First-principles data

Q: What does LDA give for Pb₆SSeTe₄ (space group P3m1)?
A: The volume per atom is 29.8 Å³ per atom.

Q: What does HSE06 give for Al₃Bi₂P (space group P3m1) (remark: doubtful: it includes the strain energy of another functional's geometry)?
A: The E_form is -0.15 eV atom⁻¹.

Task: estimate the SevenNet-l3i5 (machine-learned potential) result for Li5HBr3F (space group Cm).
Answer: E_form -1.54 eV atom⁻¹

Q: What does r2SCAN give for ferroelectric orthorhombic zirconia (+1% biaxial strain in the (010) plane)?
A: The longest O–neighbour distance in the first coordination sphere is 2.309 angstrom and the lattice strain perpendicular to the (010) planes is -0.661 %.

Task: estimate the SevenNet-l3i5 (machine-learned potential) result for AuO₂Rh (space group P6₃/mmc).
Answer: bulk modulus K 163 GPa

Q: What does r2SCAN+rVV10 give for rhombohedral barium bismuthate (+2.25% biaxial strain in the (11-20) plane, other dimensions held)?
A: The ⟨σ∥⟩ (tension positive) is 5.296 GPa.

Q: What does PBEsol give for At₂Cl₂Cs₂Pb (space group I4/mmm)?
A: The hole effective mass (harmonic mean over directions) is 0.599 m_0, the polycrystalline shear modulus in the Voigt-Reuss-Hill approximation is 5.06 GPa, the Young's modulus (Voigt–Reuss–Hill average) is 13.60 GPa, the C11 is 38.53 GPa and the C12 is 8.39 GPa.

Task: estimate the r2SCAN-L result for LaSr (space group P-3m1).
Answer: E_form 0.07 eV atom⁻¹